First-principles data

crystal & system & functional & remark & reaction energy (final less initial state) [eV] \\
\hline
regular hafnium-oxygen bond near the interface of amorphous HfO₂ on amorphous In₂O₃ & 2.0 Å into the amorphous HfO2 from interface 1, total charge 0, reaction: among the atoms of Hf-O + HF, a step that breaks In-O, In-O, In-O, In-O, In-O, Hf-O, Hf-O, Hf-F, Hf-O, Hf-O and Hf-F and forms In-O, In-O, In-O, In-O, Hf-O, Hf-O, Hf-F, Hf-F, Hf-O and Hf-O & r2SCAN+rVV10 & one path at one site in one model; may include a change elsewhere in the stack; not checked against measurements & 0.54 \\
regular gallium-oxygen bond near the interface of amorphous HfO₂ on amorphous InGaZnO₄ & 1.4 Å into the amorphous InGaZnO4 from interface 2, total charge 0, reaction: among the atoms of Ga-O + H2, a step that breaks Ga-O and H-H and forms Ga-O, In-H, Zn-O and O-H & DFT-r2SCAN & one path at one site in one model; not checked against measurements & -0.11 \\
Si dangling bond backed by three C near the nitrided SiO₂/4H-SiC interface on the polar faces & 0.7 Å into the 4H-SiC from interface 1, the Si face, (0001), of 4H-SiC against nitrided SiO2, total charge 0, reaction: Si• + H2 → Si-H + H & DFT-r2SCAN & one path at one site in one model; the end was held apart, and is no minimum; the same calculation in HSE06 missed its lab check & 0.60 \\
trivalent Ge center back-bonded to two Ge atoms and one O atom near the Ge(001)/GeO₂ interface & 0.9 Å into the Ge from interface 1, total charge +1, reaction: Ge-H + H in a bond of the channel → bare Ge + H2 & DFT-HSE06 & one path at one site in one model; not checked against measurements & 0.05 \\
Ga dangling bond back-bonded to three N atoms near the interface of SiO₂ on the polar faces of Al₀.₂₅Ga₀.₇₅N & 0.6 Å into the Al0.25Ga0.75N from interface 1, the metal face, (0001), of Al0.25Ga0.75N against SiO2, total charge 0, reaction: Ga• + HCl → Ga-Cl + H & RPBE & one path at one site in one model; the released atom ends up bonded, not free; an end point may not be fully relaxed; may include a change elsewhere in the stack; the path dips below its start; not checked against measurements & -0.25 \\
regular Si-O bond near the interface of orthorhombic Hf0.5Zr0.5O2(100) on amorphous SiO2 & 0.6 Å into the amorphous SiO2 from interface 1, total charge 0, reaction: among the atoms of Si-O + H2O, a step that breaks Hf-O, Hf-O and O-H and forms Hf-O and O-H & HISS & one path at one site in one model; not checked against measurements & 1.53 \\
Si dangling bond back-bonded to three Si atoms near the SiO₂/Si(001) interface (model 3) & 0.8 Å into the Si from interface 2, total charge -1, reaction: Si-H + H in a bond of the channel → bare Si + H2 & DFT-r2SCAN & one path at one site in one model; the bonds that change differ from those named; the reactants have a lower arrangement; the products have a lower arrangement; the same calculation in HSE06 missed its lab check & 0.38 \\
Si dangling bond back-bonded to one Ge, one O and one Si near the interface of HfO₂/SiO₂ on Si₀.₇₅Ge₀.₂₅(001) pseudomorphically strained to Si & 0.6 Å into the Si0.75Ge0.25 from interface 1, the upper (001) face of Si0.75Ge0.25 against SiO2, total charge 0, reaction: Si-F + H2O → Si-OH + HF & HISS & one path at one site in one model; the molecule starts bonded to another atom; not checked against measurements & 1.96 \\